{"formula": "InGaZnO4 (amorphous)", "case": "O atom (bonded to 1 In, 2 Ga and 1 Zn; 3.28 Å from the defect) at interstitial H (charge +1; as a hydroxyl; nearest metals Ga at 2.4 Å, In at 2.5 Å, In at 2.7 Å, In at 2.9 Å and In at 3.0 Å)", "xc": "r²SCAN", "remark": "not checked against measurements; a learned potential made the glass; without the cell's charged background, about 0.2 eV higher per unit of positive charge; with the core hole its sign may differ", "initial-state O 1s binding-energy shift (relative to its element's mean in the defect-free film) [eV]": 0.34, "initial-state O 1s binding-energy shift (relative to the same atom without the defect) [eV]": 0.16}